## NaInSiO4 (space group I-4)
r2SCAN results
static dielectric constant: 5.6

## LaYO4 (space group P1), +1.5% biaxial strain in the (010) plane
r2SCAN results
static dielectric constant: 15.3

## LiBiTi2O6 (space group P4mm)
r2SCAN results
remark: doubtful: two programs disagree under PBEsol
static dielectric constant: 35.2

## Ti3Pt3Ge2Sn (space group I-4m2)
r2SCAN results
remark: doubtful
static dielectric constant: 23.2